Calculated properties

Q: What does DFT (r2SCAN) give for an O atom (bonded to 4 Ga; 3.48 Å from the defect) at interstitial H (charge -1; as H on metal; nearest metals Ga at 1.6 Å, Ga at 2.8 Å, Ga at 2.9 Å, Ga at 3.0 Å and Ga at 3.2 Å) in Ga2O3 with an amorphous structure (remark: such values missed their lab check; a learned potential made the glass; usually not the lowest form at this charge; the sign means little, as η is near 1)?
A: The ¹⁷O quadrupolar coupling constant C_Q is -2.66 MHz and the quadrupolar asymmetry is 0.91.

Q: What does DD-PBE0 on HSE06 geometries give for a F atom occupying an O lattice site adjacent to a F atom occupying an O lattice site (F_O–F_O) in tetragonal ZrSiO4 in I4_1/amd (charge +1, spin 1/2, about C2 symmetry, nucleus: O with 1 Si at 1.61 Å and 2 Zr at 2.14 to 2.20 Å, 2.14 Å from the atom with the most spin, mean of 2 alike) (remark: this charge is never the stable one)?
A: The isotropic ¹⁷O hyperfine constant A_iso is 5.87 MHz, the anisotropic ¹⁷O hyperfine coupling constant b (A∥ = a + 2b) is -3.06 MHz and the N↑ − N↓ in the atom's Voronoi cell is 0.047 electrons.

Task: estimate the PBEsol on HSE06 geometries result for Zr on Si's site next to interstitial Li in alpha-quartz SiO2 in P3221 (charge 0, spin 1/2, about C2 symmetry).
Answer: sum of Li atomic spin populations 0.01 electrons, sum of O atomic spin populations 0.36 electrons, sum of Si atomic spin populations 0.04 electrons and sum of Zr atomic spin populations 0.59 electrons

Q: What does r2SCAN+rVV10//rev-vdW-DF2 give for the reaction HfCpCl3* → HfCpCl2* + Cl* on Si-terminated HfSi(210) (axes b < c < a) (remark: this method puts whole depositions too far uphill)?
A: The energy of reaction with all species adsorbed separately is -0.36 eV.

Q: What does r2SCAN-D4/SMD//B3LYP-D4 give for the aqueous oxidation of the Si-H bond of SiH2(SiH3)-H (a cluster model of silicon) by peracetic acid with HF (3 further explicit waters, etchant at 1 mol/L, its parts already together, an alternative to the lowest path found, multistep oxidation) (remark: this method missed its lab check)?
A: The Gibbs energy of activation at 25 °C taken as the largest increase from the reactants or any preceding minimum is 119.7 kJ mol⁻¹.

Task: estimate the PBEsol on HSE06 geometries result for a Na atom occupying a Mg lattice site adjacent to an interstitial H atom (Na_Mg–H_i) in MgO (charge -1, spin 1/2, about C3v symmetry, nucleus: Mg with 1 H at 1.86 Å and 6 O at 2.09 to 2.19 Å, 1.86 Å from the atom with the most spin, mean of 3 alike) (remark: this charge is never the stable one; the sign means little, as η is near 1).
Answer: ²⁵Mg NQCC -1.83 MHz

Task: estimate the LC-ωPBE-D3(BJ)/SMD//B3LYP-D4 result for Si–N bond rupture upon H3PO4 attack on the silicon nitride model compound Si(NH2)2(OH)-NHSiH3 in aqueous media (1 M etchant, 4 more waters treated explicitly, associative channel) (remark: this method missed its lab check; probably overstates the barrier, as another protonated group would leave first; ωB97M-V's Si-N barriers are far below those from measured etch rates).
Answer: Gibbs energy of activation at 25 °C taken as the largest increase from the reactants or any preceding minimum 31.0 kJ mol⁻¹ and base-10 logarithm of the per-bond Eyring rate in s⁻¹ at 25 °C and an etchant concentration of 1 mol L⁻¹ 7.4

Q: What does r2SCAN molecular dynamics give for one impact of a neutral 25 eV F atom on self-supported h-BN sheet one atomic layer thick (normal incidence, aimed 0.1 Å from the highest B atom, on a line passing 0.10 Å from an B at the top and 1.38 Å from an N at the top, slab at 0 K, depths below the host's highest atom, negative above it) (remark: one trajectory, not a mean)?
A: The PE gain (t = 0.6 fs) is -0.42 eV, the PE gain (t = 4.5 fs) is -0.54 eV, the PE gain (t = 8.4 fs) is -0.49 eV, the PE gain (t = 12.3 fs) is 3.79 eV, the PE gain (t = 14.7 fs) is 14.06 eV and the PE gain (t = 28.1 fs) is 11.33 eV.